Computed values

r²SCAN gives BaAu5 [P6/mmm] (structure optimized with r2SCAN) a ballistic conductance per unit area across the (0001) plane of 0.687 ×10¹⁵ S/m², a ballistic conductance per unit area across the (10-10) plane of 0.445 ×10¹⁵ S/m², a ballistic conductance per unit area across the (11-20) plane of 0.466 ×10¹⁵ S/m² and a ballistic conductance per unit area across the (10-11) plane of 0.632 ×10¹⁵ S/m².

r2SCAN+SOC gives Rh5Ga2As [Pbam] (r2SCAN-optimized geometry with lattice parameters c < a < b) a ballistic conductance per unit area across the (111) plane of 0.433 ×10¹⁵ S/m².

HSE06 gives BaPb3-type yttrium trialuminide (structure optimized with r2SCAN) a ballistic conductance per unit area across the (0001) plane of 0.398 ×10¹⁵ S/m², a ballistic conductance per unit area across the (10-10) plane of 0.370 ×10¹⁵ S/m², a ballistic conductance per unit area across the (11-20) plane of 0.376 ×10¹⁵ S/m² and a ballistic conductance per unit area across the (10-11) plane of 0.378 ×10¹⁵ S/m².

PBEsol gives NiP (nickel monophosphide) [Pbca] (relaxed using the r2SCAN functional, a the shortest axis and b the longest) a ballistic conductance per unit area across the (001) plane of 0.294 ×10¹⁵ S/m², a ballistic conductance per unit area across the (100) plane of 0.292 ×10¹⁵ S/m², a ballistic conductance per unit area across the (010) plane of 0.340 ×10¹⁵ S/m², a ballistic conductance per unit area across the (110) plane of 0.313 ×10¹⁵ S/m², a ballistic conductance per unit area across the (101) plane of 0.299 ×10¹⁵ S/m² and a ballistic conductance per unit area across the (011) plane of 0.315 ×10¹⁵ S/m².

LAK gives MgOs3B4 [Cmcm] (relaxed using the r2SCAN functional, a the shortest axis and b the longest) a ballistic conductance per unit area across the (111) plane of 0.439 ×10¹⁵ S/m².

LAK predicts that LuNi [Pnma] (r2SCAN-relaxed structure, b < c < a) has a ballistic conductance per unit area across the (001) plane of 0.382 ×10¹⁵ S/m², a ballistic conductance per unit area across the (100) plane of 0.558 ×10¹⁵ S/m², a ballistic conductance per unit area across the (010) plane of 0.640 ×10¹⁵ S/m², a ballistic conductance per unit area across the (110) plane of 0.662 ×10¹⁵ S/m², a ballistic conductance per unit area across the (101) plane of 0.461 ×10¹⁵ S/m² and a ballistic conductance per unit area across the (011) plane of 0.556 ×10¹⁵ S/m².

RPBE gives CrB-type niobium monoboride (remark: not checked against measurements) a ballistic conductance per unit area across the (001) plane of 0.571 ×10¹⁵ S/m², a ballistic conductance per unit area across the (100) plane of 0.447 ×10¹⁵ S/m², a ballistic conductance per unit area across the (010) plane of 0.558 ×10¹⁵ S/m², a ballistic conductance per unit area across the (110) plane of 0.462 ×10¹⁵ S/m², a ballistic conductance per unit area across the (101) plane of 0.498 ×10¹⁵ S/m² and a ballistic conductance per unit area across the (011) plane of 0.571 ×10¹⁵ S/m².

r2SCAN+SOC gives Sr2Rh5B4 [Fmmm] (relaxed using the r2SCAN functional, a the shortest axis and c the longest) a ballistic conductance per unit area across the (111) plane of 0.395 ×10¹⁵ S/m².

PBEsol gives B2 LuIr [Pm-3m] (r2SCAN structure) a ballistic conductance per unit area across the (001) plane of 0.351 ×10¹⁵ S/m², a ballistic conductance per unit area across the (110) plane of 0.405 ×10¹⁵ S/m² and a ballistic conductance per unit area across the (111) plane of 0.432 ×10¹⁵ S/m².

HSE06 gives orthorhombic molybdenum nickel boride (relaxed using the r2SCAN functional, a the shortest axis and c the longest) a ballistic conductance per unit area across the (111) plane of 0.419 ×10¹⁵ S/m².

LAK gives rock-salt ScS [Fm-3m] (r2SCAN structure) a ballistic conductance per unit area across the (001) plane of 0.806 ×10¹⁵ S/m², a ballistic conductance per unit area across the (110) plane of 0.881 ×10¹⁵ S/m² and a ballistic conductance per unit area across the (111) plane of 0.914 ×10¹⁵ S/m².

PBEsol predicts that SrPdIn [Pnma] (crystal structure from r2SCAN, cell edges b, a, c in order of increasing length) has a ballistic conductance per unit area across the (111) plane of 0.468 ×10¹⁵ S/m².

r²SCAN gives LuNiPb [P-62m] (r2SCAN structure) a ballistic conductance per unit area across the (0001) plane of 0.519 ×10¹⁵ S/m², a ballistic conductance per unit area across the (10-10) plane of 0.174 ×10¹⁵ S/m², a ballistic conductance per unit area across the (11-20) plane of 0.170 ×10¹⁵ S/m² and a ballistic conductance per unit area across the (10-11) plane of 0.469 ×10¹⁵ S/m².

RPBE predicts that fcc Ir [Fm-3m] (remark: not checked against measurements) has a ballistic conductance per unit area across the (001) plane of 2.00 ×10¹⁵ S/m², a ballistic conductance per unit area across the (110) plane of 1.99 ×10¹⁵ S/m², a ballistic conductance per unit area across the (111) plane of 1.88 ×10¹⁵ S/m² and an orientation-averaged ballistic conductance per unit area of 1.99 ×10¹⁵ S/m².

r2SCAN+SOC predicts that AgSbTe2 (silver antimony telluride) [P4/mmm] (structure optimized with r2SCAN) (remark: without dispersion, so weakly bound layers or chains may lie too far apart; the lattice has imaginary phonons at 295 K in one or more functionals) has a ballistic conductance per unit area across the (001) plane of 0.269 ×10¹⁵ S/m², a ballistic conductance per unit area across the (100) plane of 0.389 ×10¹⁵ S/m², a ballistic conductance per unit area across the (110) plane of 0.346 ×10¹⁵ S/m², a ballistic conductance per unit area across the (101) plane of 0.387 ×10¹⁵ S/m² and a ballistic conductance per unit area across the (111) plane of 0.366 ×10¹⁵ S/m².

PBEsol gives LiCu2Si [Fm-3m] (structure optimized with r2SCAN) a ballistic conductance per unit area across the (001) plane of 0.822 ×10¹⁵ S/m², a ballistic conductance per unit area across the (110) plane of 0.819 ×10¹⁵ S/m² and a ballistic conductance per unit area across the (111) plane of 0.840 ×10¹⁵ S/m².

PBEsol gives Hf2Pd2In [P4/mbm] (r2SCAN structure) a ballistic conductance per unit area across the (001) plane of 0.705 ×10¹⁵ S/m², a ballistic conductance per unit area across the (100) plane of 0.298 ×10¹⁵ S/m², a ballistic conductance per unit area across the (110) plane of 0.274 ×10¹⁵ S/m², a ballistic conductance per unit area across the (101) plane of 0.654 ×10¹⁵ S/m² and a ballistic conductance per unit area across the (111) plane of 0.617 ×10¹⁵ S/m².

HSE06 gives SrNi2Ge [P63/mmc] (structure optimized with r2SCAN) a ballistic conductance per unit area across the (0001) plane of 0.211 ×10¹⁵ S/m², a ballistic conductance per unit area across the (10-10) plane of 0.871 ×10¹⁵ S/m², a ballistic conductance per unit area across the (11-20) plane of 0.860 ×10¹⁵ S/m² and a ballistic conductance per unit area across the (10-11) plane of 0.828 ×10¹⁵ S/m².

r²SCAN predicts that LaAg3Al2 [P6/mmm] (structure optimized with r2SCAN) has a ballistic conductance per unit area across the (0001) plane of 0.550 ×10¹⁵ S/m², a ballistic conductance per unit area across the (10-10) plane of 0.452 ×10¹⁵ S/m², a ballistic conductance per unit area across the (11-20) plane of 0.463 ×10¹⁵ S/m² and a ballistic conductance per unit area across the (10-11) plane of 0.565 ×10¹⁵ S/m².

LAK predicts that AuGa [Pnma] (r2SCAN structure, axes b < a < c) has a ballistic conductance per unit area across the (111) plane of 0.569 ×10¹⁵ S/m².

r2SCAN+SOC gives ZrNiGa [P-62m] (remark: not checked against measurements; the lattice has imaginary phonons at 295 K in one or more functionals) a ballistic conductance per unit area across the (0001) plane of 0.573 ×10¹⁵ S/m², a ballistic conductance per unit area across the (10-10) plane of 0.0846 ×10¹⁵ S/m², a ballistic conductance per unit area across the (11-20) plane of 0.0855 ×10¹⁵ S/m², a ballistic conductance per unit area across the (10-11) plane of 0.495 ×10¹⁵ S/m² and an orientation-averaged ballistic conductance per unit area of 0.298 ×10¹⁵ S/m².

r2SCAN+SOC gives ZrRhGe [Pnma] (crystal structure from r2SCAN, cell edges b, a, c in order of increasing length) a ballistic conductance per unit area across the (111) plane of 0.441 ×10¹⁵ S/m².

PBEsol predicts that Ni3B (trinickel boride) [Pnma] (r2SCAN-optimized geometry with lattice parameters c < a < b) has a ballistic conductance per unit area across the (001) plane of 0.732 ×10¹⁵ S/m², a ballistic conductance per unit area across the (100) plane of 0.540 ×10¹⁵ S/m², a ballistic conductance per unit area across the (010) plane of 0.816 ×10¹⁵ S/m², a ballistic conductance per unit area across the (110) plane of 0.666 ×10¹⁵ S/m², a ballistic conductance per unit area across the (101) plane of 0.682 ×10¹⁵ S/m² and a ballistic conductance per unit area across the (011) plane of 0.779 ×10¹⁵ S/m².

r2SCAN+SOC predicts that Lu2Ni3Si5 [Ibam] (r2SCAN structure, axes c < a < b) has a ballistic conductance per unit area across the (111) plane of 0.341 ×10¹⁵ S/m².